| compound | space group | system | functional | remark | result |
|---|---|---|---|---|---|
| In3Y3Se2S4 | P1 | - | HSE06 | doubtful: it includes the strain energy of another functional's geometry | energy of mixing from YInSe2 and YInS2 in the R3m structure 0.833 meV/atom |
| (100)-oriented AmOCl surface | P4/nmm | 5.9 Å film | HSE06 | doubtful | calculated band gap 2.09 eV |
| intermetallic Pt4Ag | R-3m | neutral vacant Pt site (Va_Pt) (next to 3 Ag and 9 Pt), 35-atom cell, Ag-rich | PBEsol | - | defect formation energy 1.31 eV |
| Cd4TeS2Se | Cm | - | PBEsol+D3(BJ) | - | volume 27.3 Å³ per atom |
| Ni2La2GeSi | P-6m2 | - | optPBE-vdW | - | density of states within about 0.4 eV of the Fermi level 0.938 states/eV per atom |
| Sr4N2HBr | R-3m | S substituting for N, 1 in 8 | r²SCAN+D4 | doubtful: it includes the strain energy of another functional's geometry | substitution energy -1.37 eV |
| intermetallic Ag8Cu | P-31m | neutral antisite Cu on the Ag sublattice (Cu_Ag) (next to 9 Ag and 3 Cu), 27-atom cell | r2SCAN | - | mean outward shift of the defect site's first shell of neighbours -0.048 Å; largest shift of a host atom 0.058 Å |
| Ag2HgGeTe3S | P1 | - | r2SCAN | - | mean distance from S to its 4 nearest neighbours 2.520 Å |
| Ta2NbRu2Cu | P4mm | (110) surface, 8.5 Å film | r²SCAN+SOC | - | density of states within about 0.2 eV of the Fermi level 0.623 states/eV per atom |
| GeSi5 | Cc | neutral vacant Si site (Va_Si) (site 2 of 5), 72-atom cell | PBEsol | doubtful | net spin moment of the cell 0.500 μB; largest spin moment on one atom 0.087 μB |
| (110)-oriented intermetallic Au3Cu surface | Pmmm | 8.1 Å film | PBEsol | - | surface energy 1.30 J/m² |
| TaNb2Mo2Si10 | Fmmm | neutral Ta-on-Nb antisite, 45-atom cell, from the pure elements | r2SCAN | - | defect formation energy 0.15 eV |
| scandium indium aluminum nitride ScInAl2N4 | C2/m | (010) facet, 7.6 Å film | TM | doubtful: the gap is so narrow that the bands may be crossed or inverted | calculated band gap 0.04 eV |
| strontium vanadium oxide SrVO3 | P21/m | - | PBEsol | - | largest spin moment on one atom 0.770 μB |
| copper cobalt iridium sulfide Cu2CoIrS4 | Pm | - | PBEsol | - | mean electron mass 0.45 electron masses |
| intermetallic SrTaIr2Al | I-4m2 | - | LDA | - | density of states within about 0.4 eV of the Fermi level 0.744 states/eV per atom |